DFT results

Al7 N8 Sc1 (Cm), point defect Ba_{Sc}, ordered alloy; r2SCAN (remark: this charge state isn't settled); Q_Bader(Ba), q = +3 1.43 e
(111) BaF2 surface, top Ba atom (originally bonded to 7 F) carrying 1 CH3 (the surface has 1 F fewer), 1.48 nm² surface cell; r2SCAN+rVV10; Bader partial charge on the barium atom 1.69 e; summed ligand Bader charge -0.79 e; Δz of the Ba atom (positive outward) 0.00 Å; shortest bond distance from the Ba atom to the surface 2.63 Å; no. of Ba-surface bonds left 6
zinc-blende GaAs (F-43m), Ba on Ga's site; r2SCAN; Q_Bader(Ba), q = +1 1.27 e; Q_Bader(Ba), q = 0 1.25 e; Q_Bader(Ba), q = -1 1.24 e
2H-tungsten disulfide (P63/mmc), point defect Ba_{W}; r2SCAN+rVV10; Q_Bader(Ba), q = +1 1.22 e; Q_Bader(Ba), q = -1 1.15 e
2H-molybdenum disulfide, point defect Ba_{Mo}; r2SCAN+rVV10 (remark: this charge state isn't settled); Q_Bader(Ba), q = 0 1.21 e; Q_Bader(Ba), q = -1 1.18 e; Q_Bader(Ba), q = -3 1.09 e
h-boron nitride (P63/mmc), point defect Ba_{B}; r2SCAN+rVV10; Q_Bader(Ba), q = -1 1.41 e